r2SCAN meta-GGA gives Ba3Y2O5Cl2 (I4/mmm) an electrons per atom (filled shells, Cl 3p) of 5.7 and a band centre from the valence band top (filled shells, Cl 3p) of -2.69 eV.
r2SCAN meta-GGA predicts that VW8Mo4 (R-3m) has an electrons per atom (filled shells, V 3d) of 3.9, a band centre from the Fermi level (filled shells, V 3d) of -1.92 eV, an electrons per atom (filled shells, W 5d) of 4.9, a band centre from the Fermi level (filled shells, W 5d) of -3.01 eV, an electrons per atom (filled shells, Mo 4d) of 5.2 and a band centre from the Fermi level (filled shells, Mo 4d) of -3.07 eV.
r2SCAN meta-GGA gives Ca3HfPt4 (P4/mmm) an electrons per atom (filled shells, Hf 5d) of 3.0, a band centre from the Fermi level (filled shells, Hf 5d) of -3.47 eV, an electrons per atom (filled shells, Pt 5d) of 9.3 and a band centre from the Fermi level (filled shells, Pt 5d) of -3.04 eV.
r2SCAN meta-GGA gives Cs2VOF5 (I4mm) an electrons per atom (filled shells, F 2p) of 5.6 and a band centre from the valence band top (filled shells, F 2p) of -1.70 eV.
r²SCAN+U gives CsK2Fe3(P2O7)2Cl (P-1) an electrons per atom (filled shells, Cs 5p) of 6.0, a band centre from the valence band top (filled shells, Cs 5p) of -8.00 eV, an electrons per atom (filled shells, K 3p) of 6.0, a band centre from the valence band top (filled shells, K 3p) of -12.51 eV, an electrons per atom (filled shells, Fe 3d) of 6.2 and a band centre from the valence band top (filled shells, Fe 3d) of -3.40 eV.
r2SCAN meta-GGA predicts that SrYAu (P4/nmm) has an electrons per atom (filled shells, Y 4d) of 2.3, a band centre from the Fermi level (filled shells, Y 4d) of -1.69 eV, an electrons per atom (filled shells, Au 5d) of 9.6 and a band centre from the Fermi level (filled shells, Au 5d) of -4.95 eV.
r2SCAN meta-GGA gives MnRhPdAl (I-4m2) an electrons per atom (filled shells, Mn 3d) of 5.5, a band centre from the Fermi level (filled shells, Mn 3d) of -3.29 eV, an electrons per atom (filled shells, Rh 4d) of 8.5, a band centre from the Fermi level (filled shells, Rh 4d) of -2.87 eV, an electrons per atom (filled shells, Pd 4d) of 9.3 and a band centre from the Fermi level (filled shells, Pd 4d) of -4.02 eV.
r2SCAN meta-GGA predicts that HfZr5 (P6/mmm) has an electrons per atom (filled shells, Hf 5d) of 2.8, a band centre from the Fermi level (filled shells, Hf 5d) of -1.67 eV, an electrons per atom (filled shells, Zr 4d) of 3.2 and a band centre from the Fermi level (filled shells, Zr 4d) of -1.55 eV.
r²SCAN+rVV10 predicts that C6H7Cl2N (P2_1/c) has an electrons per atom (filled shells, C 2p) of 2.7, a band centre from the valence band top (filled shells, C 2p) of -4.93 eV, an electrons per atom (filled shells, H 1s) of 0.6, a band centre from the valence band top (filled shells, H 1s) of -5.71 eV, an electrons per atom (filled shells, N 2p) of 3.5 and a band centre from the valence band top (filled shells, N 2p) of -6.56 eV.
r²SCAN+rVV10 predicts that C4H14CoN2O6P2 (C2/c) has an electrons per atom (filled shells, N 2p) of 3.2, a band centre from the valence band top (filled shells, N 2p) of -8.05 eV, an electrons per atom (filled shells, H 1s) of 0.6, a band centre from the valence band top (filled shells, H 1s) of -6.80 eV, an electrons per atom (filled shells, Co 3d) of 7.2 and a band centre from the valence band top (filled shells, Co 3d) of -1.92 eV.
r²SCAN+rVV10 gives NH4HS2O7 (P2_1/c) an electrons per atom (filled shells, O 2p) of 4.8 and a band centre from the valence band top (filled shells, O 2p) of -2.83 eV.
r2SCAN meta-GGA predicts that NiCuP (F-43m) has an electrons per atom (filled shells, Ni 3d) of 8.9, a band centre from the Fermi level (filled shells, Ni 3d) of -2.18 eV, an electrons per atom (filled shells, Cu 3d) of 9.6, a band centre from the Fermi level (filled shells, Cu 3d) of -3.81 eV, an electrons per atom (filled shells, P 3p) of 4.1 and a band centre from the Fermi level (filled shells, P 3p) of -5.19 eV.
r²SCAN+U predicts that KCoRhF6 (P312) has an electrons per atom (filled shells, F 2p) of 5.6 and a band centre from the valence band top (filled shells, F 2p) of -4.32 eV.
r2SCAN meta-GGA gives Sc5Sn2Bi2 (Cmce) an electrons per atom (filled shells, Bi 6s) of 1.7, a band centre from the Fermi level (filled shells, Bi 6s) of -11.39 eV, an electrons per atom (filled shells, Bi 6p) of 4.0 and a band centre from the Fermi level (filled shells, Bi 6p) of -2.90 eV.
r2SCAN meta-GGA gives La2Mg4RhPt (Amm2) an electrons per atom (filled shells, Pt 5d) of 9.2 and a band centre from the Fermi level (filled shells, Pt 5d) of -3.47 eV.
r2SCAN meta-GGA predicts that Hf3Ta3FeGa2 (P-62m) has an electrons per atom (filled shells, Ga 4s) of 1.1, a band centre from the Fermi level (filled shells, Ga 4s) of -6.76 eV, an electrons per atom (filled shells, Ga 4p) of 2.5 and a band centre from the Fermi level (filled shells, Ga 4p) of -2.53 eV.
r2SCAN meta-GGA predicts that VCoNiZn (F-43m) has an electrons per atom (filled shells, V 3d) of 4.1, a band centre from the Fermi level (filled shells, V 3d) of -2.22 eV, an electrons per atom (filled shells, Co 3d) of 7.9, a band centre from the Fermi level (filled shells, Co 3d) of -2.37 eV, an electrons per atom (filled shells, Ni 3d) of 8.8 and a band centre from the Fermi level (filled shells, Ni 3d) of -2.55 eV.
r2SCAN meta-GGA gives LaPt4In (Cmmm) an electrons per atom (filled shells, In 5s) of 1.1, a band centre from the Fermi level (filled shells, In 5s) of -6.88 eV, an electrons per atom (filled shells, In 5p) of 2.2 and a band centre from the Fermi level (filled shells, In 5p) of -3.90 eV.
r2SCAN meta-GGA gives Ni2ZrIn (Pmma) an electrons per atom (filled shells, In 5p) of 2.4 and a band centre from the Fermi level (filled shells, In 5p) of -3.21 eV.
r²SCAN+rVV10 predicts that C8H10Br3Cu2NO2 (P-1) has an electrons per atom (filled shells, N 2p) of 2.4, a band centre from the valence band top (filled shells, N 2p) of -7.95 eV, an electrons per atom (filled shells, H 1s) of 0.6, a band centre from the valence band top (filled shells, H 1s) of -7.43 eV, an electrons per atom (filled shells, Cu 3d) of 9.8 and a band centre from the valence band top (filled shells, Cu 3d) of -1.38 eV.
r2SCAN meta-GGA predicts that Zr6Zn23As (Fm-3m) has an electrons per atom (filled shells, As 4p) of 3.7 and a band centre from the Fermi level (filled shells, As 4p) of -4.22 eV.
r2SCAN meta-GGA gives Sc2CuSb4 (P-4m2) an electrons per atom (filled shells, Sb 5p) of 3.6 and a band centre from the Fermi level (filled shells, Sb 5p) of -3.06 eV.
r2SCAN meta-GGA predicts that SrRh2Si9 (C2/c) has an electrons per atom (filled shells, Rh 4d) of 8.4, a band centre from the valence band top (filled shells, Rh 4d) of -3.51 eV, an electrons per atom (filled shells, Si 3p) of 2.8 and a band centre from the valence band top (filled shells, Si 3p) of -3.99 eV.
r2SCAN meta-GGA predicts that DyFe2B2 (I4/mmm) has an electrons per atom (filled shells, Dy 5d) of 2.1, a band centre from the Fermi level (filled shells, Dy 5d) of -3.40 eV, an electrons per atom (filled shells, Fe 3d) of 6.7, a band centre from the Fermi level (filled shells, Fe 3d) of -2.73 eV, an electrons per atom (filled shells, B 2p) of 2.6 and a band centre from the Fermi level (filled shells, B 2p) of -3.20 eV.
r2SCAN meta-GGA gives LaAuCd2 (Cmcm) an electrons per atom (filled shells, La 5d) of 2.6, a band centre from the Fermi level (filled shells, La 5d) of -2.29 eV, an electrons per atom (filled shells, La 4f) of 0.2, a band centre from the Fermi level (filled shells, La 4f) of -1.71 eV, an electrons per atom (filled shells, Au 5d) of 9.6 and a band centre from the Fermi level (filled shells, Au 5d) of -5.03 eV.
r²SCAN+rVV10 predicts that AgNbO(SeO3)2 (Cmcm) has an electrons per atom (filled shells, O 2p) of 4.8 and a band centre from the valence band top (filled shells, O 2p) of -3.91 eV.
r2SCAN meta-GGA predicts that Ca2FeIr3Ga4 (P-4m2) has an electrons per atom (filled shells, Fe 3d) of 6.6, a band centre from the Fermi level (filled shells, Fe 3d) of -2.75 eV, an electrons per atom (filled shells, Ir 5d) of 8.3, a band centre from the Fermi level (filled shells, Ir 5d) of -2.58 eV, an electrons per atom (filled shells, Ga 4s) of 1.3 and a band centre from the Fermi level (filled shells, Ga 4s) of -6.93 eV.
r2SCAN meta-GGA predicts that BaSm2PdO5 (P4/mbm) has an electrons per atom (filled shells, O 2p) of 5.0 and a band centre from the valence band top (filled shells, O 2p) of -2.44 eV.
r2SCAN meta-GGA predicts that Mn2ScZrS6 (R3) has an electrons per atom (filled shells, Mn 3d) of 5.2, a band centre from the Fermi level (filled shells, Mn 3d) of -3.38 eV, an electrons per atom (filled shells, Sc 3d) of 1.6, an electrons per atom (filled shells, Zr 4d) of 2.5, an electrons per atom (filled shells, S 3p) of 4.8 and a band centre from the Fermi level (filled shells, S 3p) of -3.09 eV.
r²SCAN+rVV10 gives Ca3BiAs (Pmmn) an electrons per atom (filled shells, As 4p) of 5.0 and a band centre from the valence band top (filled shells, As 4p) of -1.74 eV.
r²SCAN+rVV10 gives NbOBr3 (niobium oxytribromide) (P-42_1m) an electrons per atom (filled shells, Nb 4d) of 3.0, a band centre from the valence band top (filled shells, Nb 4d) of -3.03 eV, an electrons per atom (filled shells, O 2p) of 4.7, a band centre from the valence band top (filled shells, O 2p) of -3.17 eV, an electrons per atom (filled shells, Br 4p) of 5.2 and a band centre from the valence band top (filled shells, Br 4p) of -1.44 eV.
r2SCAN meta-GGA gives Ba2Zn15Al2 (R-3m) an electrons per atom (filled shells, Ba 5p) of 6.0, a band centre from the Fermi level (filled shells, Ba 5p) of -13.18 eV, an electrons per atom (filled shells, Zn 3d) of 10, a band centre from the Fermi level (filled shells, Zn 3d) of -7.63 eV, an electrons per atom (filled shells, Al 3p) of 3.3 and a band centre from the Fermi level (filled shells, Al 3p) of -3.65 eV.